First-principles data

Task: estimate the LAK + Landauer transport result for O solute at the bcc Mo Σ7 (321)[$\bar{1}$11] STGB (interstitial, 2.69 solute atoms/nm²) (remark: the same calculation in r2SCAN missed its lab check on pure metals' clean boundaries; may not be converged).
Answer: solute contribution to the specific grain boundary resistance 0.159 fΩ m², areal resistance 0.961 fΩ m², mean electron reflectance 52.4 % and ballistic Landauer conductance per unit area 0.5452 ×10¹⁵ S/m²